We ran r2SCAN on ScGeO [P4/nmm] and found that its formation energy is -2.25 eV/atom.